{"formula": "anatase TiO2(101) fluorinated to 5.2 terminal and 5.2 bridging F per nm²", "case": "surface Ti atom (bonded to F and 4 O, and to O of the adsorbate; 1.8 Å below the adsorbate-free surface's top heavy atom) beside reacted MoO2Cl2 (turned into Cl2FMoO2 (with F from the slab, on F and Ti)), adsorbate coverage of 0.86 per nm²", "xc": "r²SCAN ΔSCF on r²SCAN+rVV10 geometries", "remark": "its lab check passed, but had no case like this; other products may be lower; less sure for a transition metal in a compound", "initial-state contribution to the Ti 2p3/2 core-level shift relative to the substrate peak [eV]": 0.08}